First-principles data

| Formula | Space group | Case | Method | Remark | Result |
|---|---|---|---|---|---|
| 4H-silicon carbide | - | Ti$_\text{Si}$–Sc$_\text{Si}$ center, 4H polytype, charge 0, spin 1/2, on the quasi-cubic site of Si and the quasi-cubic site of Si, about C1 symmetry, nucleus: C with 4 Si at 1.87 to 1.90 Å, 2.8 Å from the atom with the most spin, the higher in isotropic coupling's size of 2 such | PBEsol on HSE06 geometries | - | isotropic ¹³C hyperfine coupling a 8.68 MHz; axial ¹³C hyperfine coupling b (A∥ = a + 2b) 7.28 MHz; net spin on the atom (in its Voronoi cell) 0.067 electrons |
| diamond (carbon) | - | Hf$_\text{C}$, charge +1, spin 1/2, about Cs symmetry, nucleus: C with 4 C at 1.48 to 1.57 Å, 3.28 Å from the atom with the most spin, mean of 2 alike | DD-PBE0 on HSE06 geometries | - | isotropic ¹³C hyperfine coupling a 10.3 MHz; axial ¹³C hyperfine coupling b (A∥ = a + 2b) 0.68 MHz; net spin on the atom (in its Voronoi cell) 0.005 electrons |
| monoclinic HfO2 | P21/c | C on O's site next to Ta on Hf's site, charge 0, spin 1/2, on the O site with 4 Hf at a mean 2.20 Å, about C1 symmetry, nucleus: C with 1 Ta at 2.03 Å and 3 Hf at 2.25 to 2.34 Å, part of the defect and with the most spin | r2SCAN on HSE06 geometries | this charge is never the stable one; in a test radical the isotropic part was over 25% off the all-electron value | isotropic ¹³C hyperfine coupling a 79.5 MHz; axial ¹³C hyperfine coupling b (A∥ = a + 2b) 58.9 MHz |